DFT results

Calculations on a substitutional Er impurity at the Ge site in GeSi3 [P-4m2] (ordered alloy) with DD-RSH-CAM yield a minimum Er–Si interatomic distance in charge state +1 of 2.70 angstrom, an Er dopant offset from the lattice site at q = +1 of 0.96 angstrom, a minimum Er–Si interatomic distance in charge state 0 of 2.74 angstrom, an Er dopant offset from the lattice site at q = 0 of 0.86 angstrom, a minimum Er–Si interatomic distance in charge state -1 of 2.76 angstrom and an Er dopant offset from the lattice site at q = -1 of 0.95 angstrom.